{"compound": "NbCr2C2N", "space_group": "Amm2, orthorhombic", "method": "PBEsol", "volume [Å³/atom]": 9.0}
{"compound": "CaBiS2Cl", "space_group": "C2/m", "method": "PBEsol", "volume [Å³/atom]": 25.7}
{"compound": "RhCu2In", "space_group": "P4/mmm", "system": "+2.4% uniaxial strain along [001]", "method": "PBEsol", "volume [Å³/atom]": 14.1}
{"compound": "MgScNi4", "space_group": "F-43m, cubic", "method": "PET-OMat-S (machine-learned potential)", "volume [Å³/atom]": 13.3}